* Ag₂UO₄ (space group No. 65): DFT-PBEsol (remark: without LO-TO splitting) highest-frequency Γ mode without LO–TO splitting 607 cm^-1
* TaCo₃Al₂ (space group No. 123): DFT (r2SCAN) (remark: without LO-TO splitting) highest-frequency Γ mode without LO–TO splitting 396 cm^-1